CdZnPb₂Bi₄ intermetallic (I4̄, tetragonal) by MS0 => N(E) within ~0.2 eV of E_F 0.216 states/eV per atom
platinum germanide Pt₂Ge (P6₃/mmc, hexagonal) by WC => N(E) within ~0.2 eV of E_F 0.518 states/eV per atom
InCu₅Sn₂ intermetallic (Amm2, orthorhombic) by vdW-DF-cx (remark: doubtful) => N(E) within ~0.2 eV of E_F 0.227 states/eV per atom
Hf₂Mn₃Ir intermetallic (R3̄m, rhombohedral) by WC (remark: not the ground state) => N(E) within ~0.2 eV of E_F 0.930 states/eV per atom, spin polarisation near the Fermi level 26.99 %, largest local spin magnetic moment μ_spin 2.011 μB